[r²SCAN] 4H-SiC, S at the C position neighboring a Si antisite on the C site, 4H, q = 0, C site with 4 Si at 1.88–1.90 Å and C site with 4 Si at 1.89 Å (remark: such values missed their lab check; the frozen core may make Si's shifts 10 to 20% too large): initial-state Si 2p binding-energy shift from the perfect crystal (one atom 1.4 Å from the defect's centre) = 0.06 eV, initial-state Si 2p binding-energy shift from the perfect crystal (one atom 1.6 Å from the defect's centre) = -2.52 eV, initial-state Si 2p binding-energy shift from the perfect crystal (one atom 2.2 Å from the defect's centre) = 0.79 eV, initial-state Si 2p binding-energy shift from the perfect crystal (mean over 2 atoms 2.7 Å from the defect's centre) = -0.35 eV, initial-state Si 2p binding-energy shift from the perfect crystal (one atom 3.3 Å from the defect's centre) = 0.62 eV, initial-state Si 2p binding-energy shift from the perfect crystal (one atom 3.6 Å from the defect's centre, the lower in value of 2 sorts there) = -0.52 eV